Calculated properties

Crystal; Case; Theory; Remark; Relative energy with respect to the average oxygen site, charge +2 [eV]
vacant O site in low-density amorphous InGaZnO4 (mass density 4.75 g/cm³); mean for O sites with a first coordination shell of 1 In, 1 Ga and 2 Zn; r²SCAN; "a learned potential made the glass; not checked against measurements"; 0.01